At the r2SCAN+SOC level, the (11-20) surface of IrRh2Pt (space group R-3m) (8.1 Å film) shows a calculated band gap of 0.00 eV.
In experiments on bulk ZrS2 (P-3m1), the band gap is 1.7 eV. At the HSE06+D3 level, a sheet of ZrS2 (space group R-3m) (4 layers) shows a calculated band gap of 1.82 eV.
According to HSE06, an Ir3Ni(11-20) slab (space group P-6m2) (d_slab = 6.7 Å) has a calculated band gap of 0.00 eV.
According to HSE06+D3(BJ), a freestanding sheet of manganese(II) fluorosulfate (space group P-3) (2-layer slab) has a calculated band gap of 6.24 eV.